First-principles data

1. unsupported 6-cation-layer (001) slab cleaved from ferroelectric o-ZrO₂ (Pca21), polar axis c, with 1 × (O added as a peroxide) on each face per 27 Å² cell, faces named by its polarization as cut: r2SCAN+rVV10 (remark: not checked against measurements; the film left that phase as it relaxed, and what it became depends on the search) d_1,2 (cation layers numbered from the P+ surface) 2.646 Å, d_2,3 (cation layers numbered from the P+ surface) 2.654 Å, d_3,4 (cation layers numbered from the P+ surface) 2.651 Å, d_4,5 (cation layers numbered from the P+ surface) 2.657 Å, d_5,6 (cation layers numbered from the P+ surface) 2.643 Å